Simulation summary

At the GGA-PBEsol level, perovskite-type BaZrO3 co-doped on the Zr sublattice with 1 Y and 1 Nb per 8 formula units (lowest-energy configuration found, zero stress, space group P4/m, pseudocubic axes with a ≤ b ≤ c) (remark: the same calculation in r2SCAN+rVV10 missed its lab check) shows a soft-mode frequency along the a axis of 60 cm-1, a soft-mode frequency (E ∥ b) of 60 cm-1, a soft-mode wavenumber along c of 118 cm-1, a soft-mode fraction of the ionic dielectric constant along a of 0.77, a b-axis soft-mode contribution normalized to the b-axis ionic dielectric constant of 0.77 and a ratio of the soft-mode dielectric strength to the ionic permittivity along c of 0.41.

According to LDA, anatase-type TiO2 containing 1 interstitial H and 1 Ti-site Dy for every 16 formula units (lowest in energy of the arrangements tried, cell shape and volume relaxed, space group P1, parent anatase cell axes with a ≤ b) (remark: the same calculation in r2SCAN+rVV10 missed its lab check; functionals disagree on whether it's polar; the cell is polar, so this may be a frozen ferroelectric's response) has a soft-mode frequency along the a axis of 249 cm-1, a soft-mode frequency (E ∥ b) of 249 cm-1, a soft-mode wavenumber along c of 331 cm-1, a soft-mode fraction of the ionic dielectric constant along a of 0.22, a b-axis soft-mode contribution normalized to the b-axis ionic dielectric constant of 0.20 and a ratio of the soft-mode dielectric strength to the ionic permittivity along c of 0.14.

At the LDA level, the Ruddlesden-Popper form of Ca4Zr3O10 (P21/c film, (001) orientation, biaxial strain of -2%, a ≤ b along the ideal Ruddlesden-Popper axes) (remark: the same calculation in r2SCAN+rVV10 missed its lab check; the Ruddlesden-Popper cell can't hold tilts that may lower it; r2SCAN+rVV10 missed a lab check of how strain shifts anatase's soft mode) shows a soft-mode frequency along the a axis of 125 cm-1, a soft-mode frequency (E ∥ b) of 125 cm-1, a soft-mode wavenumber along c of 67 cm-1, a soft-mode fraction of the ionic dielectric constant along a of 0.13, a b-axis soft-mode contribution normalized to the b-axis ionic dielectric constant of 0.13 and a ratio of the soft-mode dielectric strength to the ionic permittivity along c of 0.59.

At the r2SCAN+rVV10 level, a perovskite-type SrZrO3/BaZrO3 superlattice with (111) interfaces (P21 phase, stress-free 3/1 cation-layer sequence, a ≤ b ≤ c along the pseudocubic axes) (remark: this method missed its lab check; the cell is polar, so this may be a frozen ferroelectric's response) shows a soft-mode frequency along the a axis of 118 cm-1, a soft-mode frequency (E ∥ b) of 131 cm-1, a soft-mode wavenumber along c of 131 cm-1, a soft-mode fraction of the ionic dielectric constant along a of 0.19, a b-axis soft-mode contribution normalized to the b-axis ionic dielectric constant of 0.16 and a ratio of the soft-mode dielectric strength to the ionic permittivity along c of 0.16.

According to GGA-PBEsol, a rutile cell of 16 TiO2 formula units in which 1 La and 1 P occupy Ti sites (lowest-energy configuration found, relaxed to zero stress, space group P1, parent rutile axes with a ≤ b) (remark: the same calculation in r2SCAN+rVV10 missed its lab check; the rutile cell is partly reconstructed; the rutile cell can't hold a distortion that may lower it; the cell is polar, so this may be a frozen ferroelectric's response; undoped rutile TiO2 comes out much too soft) has a soft-mode frequency along the a axis of 44 cm-1, a soft-mode frequency (E ∥ b) of 44 cm-1, a soft-mode wavenumber along c of 76 cm-1, a soft-mode fraction of the ionic dielectric constant along a of 0.17, a b-axis soft-mode contribution normalized to the b-axis ionic dielectric constant of 0.19 and a ratio of the soft-mode dielectric strength to the ionic permittivity along c of 0.14.

According to GGA-PBEsol, (Sc, Cl) co-doped rutile TiO2 with 1 Sc replacing Ti and 1 Cl replacing O in 16 formula units (most stable ordering identified (Cm), optimized at zero stress, undistorted rutile axes labeled so that a ≤ b) (remark: the same calculation in r2SCAN+rVV10 missed its lab check; the rutile cell can't hold a distortion that may lower it; the cell is polar, so this may be a frozen ferroelectric's response; undoped rutile TiO2 comes out much too soft) has a soft-mode frequency along the a axis of 63 cm-1, a soft-mode frequency (E ∥ b) of 63 cm-1, a soft-mode wavenumber along c of 75 cm-1, a soft-mode fraction of the ionic dielectric constant along a of 0.26, a b-axis soft-mode contribution normalized to the b-axis ionic dielectric constant of 0.26 and a ratio of the soft-mode dielectric strength to the ionic permittivity along c of 0.32.

According to r2SCAN+rVV10, perovskite-type BaTiO3 co-doped on the Ti sublattice with 1 In and 1 Ta per 8 formula units (lowest-energy configuration found, zero stress, space group Cm, pseudocubic axes with a ≤ b ≤ c) (remark: this method missed its lab check; the cell is polar, so this may be a frozen ferroelectric's response) has a soft-mode frequency along the a axis of 108 cm-1, a soft-mode frequency (E ∥ b) of 108 cm-1, a soft-mode wavenumber along c of 169 cm-1, a soft-mode fraction of the ionic dielectric constant along a of 0.09, a b-axis soft-mode contribution normalized to the b-axis ionic dielectric constant of 0.09 and a ratio of the soft-mode dielectric strength to the ionic permittivity along c of 0.27.

According to r2SCAN+rVV10, perovskite SrHfO3 with 6 Sn for Hf in 8 formula units (one quasi-random cell, stress-free, space group P-1, pseudocubic axes a ≤ b ≤ c) (remark: this method missed its lab check) has a soft-mode frequency along the a axis of 145 cm-1, a soft-mode frequency (E ∥ b) of 272 cm-1, a soft-mode wavenumber along c of 272 cm-1, a soft-mode fraction of the ionic dielectric constant along a of 0.27, a b-axis soft-mode contribution normalized to the b-axis ionic dielectric constant of 0.15 and a ratio of the soft-mode dielectric strength to the ionic permittivity along c of 0.19.

At the GGA-PBEsol level, perovskite BaZrO3 with 2 Bi for Ba and 1 Ba vacancy in 8 formula units (lowest arrangement found, stress-free, space group P4mm, pseudocubic axes a ≤ b ≤ c) (remark: the same calculation in r2SCAN+rVV10 missed its lab check; the cell is polar, so this may be a frozen ferroelectric's response) shows a soft-mode frequency along the a axis of 100 cm-1, a soft-mode frequency (E ∥ b) of 100 cm-1, a soft-mode wavenumber along c of 224 cm-1, a soft-mode fraction of the ionic dielectric constant along a of 0.12, a b-axis soft-mode contribution normalized to the b-axis ionic dielectric constant of 0.12 and a ratio of the soft-mode dielectric strength to the ionic permittivity along c of 0.28.

According to GGA-PBEsol, rutile TiO2 with 1 Gd for Ti and 1 Ta for Ti in 16 formula units (lowest arrangement found, stress-free, space group Cm, the ideal rutile cell's axes a ≤ b) (remark: the same calculation in r2SCAN+rVV10 missed its lab check; the rutile cell can't hold a distortion that may lower it; functionals disagree on how polar it is; the cell is polar, so this may be a frozen ferroelectric's response; undoped rutile TiO2 comes out much too soft) has a soft-mode frequency along the a axis of 39 cm-1, a soft-mode frequency (E ∥ b) of 39 cm-1, a soft-mode wavenumber along c of 64 cm-1, a soft-mode fraction of the ionic dielectric constant along a of 0.11, a b-axis soft-mode contribution normalized to the b-axis ionic dielectric constant of 0.11 and a ratio of the soft-mode dielectric strength to the ionic permittivity along c of 0.28.

According to LDA, rock-salt BaO with 1 Ca for Ba in 16 formula units (stress-free, space group R3m, pseudocubic axes a ≤ b ≤ c) (remark: the same calculation in r2SCAN+rVV10 missed its lab check; the cell is polar, so this may be a frozen ferroelectric's response) has a soft-mode frequency along the a axis of 96 cm-1, a soft-mode frequency (E ∥ b) of 96 cm-1, a soft-mode wavenumber along c of 96 cm-1, a soft-mode fraction of the ionic dielectric constant along a of 0.34, a b-axis soft-mode contribution normalized to the b-axis ionic dielectric constant of 0.34 and a ratio of the soft-mode dielectric strength to the ionic permittivity along c of 0.34.

According to LDA, perovskite-phase CaTiO3 with 1 indium substituted for titanium and 1 hydrogen interstitial for every 8 formula units (lowest-energy config. found, stress = 0, SG P1, pseudocubic a ≤ b ≤ c) (remark: the same calculation in r2SCAN+rVV10 missed its lab check; the cell is polar, so this may be a frozen ferroelectric's response) has a soft-mode frequency along the a axis of 120 cm-1, a soft-mode frequency (E ∥ b) of 73 cm-1, a soft-mode wavenumber along c of 73 cm-1, a soft-mode fraction of the ionic dielectric constant along a of 0.23, a b-axis soft-mode contribution normalized to the b-axis ionic dielectric constant of 0.35 and a ratio of the soft-mode dielectric strength to the ionic permittivity along c of 0.32.

According to LDA, a perovskite (SrZrO3)_8 cell with 2 H inserted interstitially and 1 of the Sr sites left empty (min-energy config. found, stress = 0, SG Pm, axes a_pc ≤ b_pc ≤ c_pc) (remark: the same calculation in r2SCAN+rVV10 missed its lab check; the cell is polar, so this may be a frozen ferroelectric's response) has a soft-mode frequency along the a axis of 86 cm-1, a soft-mode frequency (E ∥ b) of 220 cm-1, a soft-mode wavenumber along c of 76 cm-1, a soft-mode fraction of the ionic dielectric constant along a of 0.16, a b-axis soft-mode contribution normalized to the b-axis ionic dielectric constant of 0.13 and a ratio of the soft-mode dielectric strength to the ionic permittivity along c of 0.10.

According to r2SCAN+rVV10, perovskite-phase SrHfO3 with Sn occupying 4 of the Hf sites in 8 formula units (single SQS realization in space group P-1, no external stress, a ≤ b ≤ c in the pseudocubic frame) (remark: this method missed its lab check) has a soft-mode frequency along the a axis of 142 cm-1, a soft-mode frequency (E ∥ b) of 268 cm-1, a soft-mode wavenumber along c of 268 cm-1, a soft-mode fraction of the ionic dielectric constant along a of 0.13, a b-axis soft-mode contribution normalized to the b-axis ionic dielectric constant of 0.11 and a ratio of the soft-mode dielectric strength to the ionic permittivity along c of 0.14.

At the r2SCAN+rVV10 level, a rutile cell of 16 TiO2 formula units in which 3 Ta and 1 Li occupy Ti sites (most stable ordering identified (Cm), optimized at zero stress, undistorted rutile axes labeled so that a ≤ b) (remark: this method missed its lab check; the rutile cell can't hold a distortion that may lower it; functionals disagree on how polar it is; the cell is polar, so this may be a frozen ferroelectric's response; undoped rutile TiO2 comes out much too soft) shows a soft-mode frequency along the a axis of 48 cm-1, a soft-mode frequency (E ∥ b) of 48 cm-1, a soft-mode wavenumber along c of 61 cm-1, a soft-mode fraction of the ionic dielectric constant along a of 0.19, a b-axis soft-mode contribution normalized to the b-axis ionic dielectric constant of 0.19 and a ratio of the soft-mode dielectric strength to the ionic permittivity along c of 0.52.

At the GGA-PBEsol level, a B1-MgO/B1-ZnO (111) superlattice (2/1 cation-layer stacking, stress-free, P-3m1 symmetry, a_pc ≤ b_pc ≤ c_pc) (remark: the same calculation in r2SCAN+rVV10 missed its lab check) shows a soft-mode frequency along the a axis of 138 cm-1, a soft-mode frequency (E ∥ b) of 138 cm-1, a soft-mode wavenumber along c of 138 cm-1, a soft-mode fraction of the ionic dielectric constant along a of 0.19, a b-axis soft-mode contribution normalized to the b-axis ionic dielectric constant of 0.19 and a ratio of the soft-mode dielectric strength to the ionic permittivity along c of 0.19.